Calculated properties

one-shot HSE06 on r²SCAN+rVV10 orbitals and geometries run on M-phase (P21/c) Hf0.5Zr0.5O2 (-101) film with 8 layers of metal ions and vacuum on both sides, alternating Hf and Zr planes, 3 O replaced by NH per 35 Å² cell on each surface (remark: this method missed its lab check; sensitive to the arrangement of H; the k-mesh can miss a band edge) finished: ionisation energy (from the bulk band edge, mean of both faces) = 6.20 eV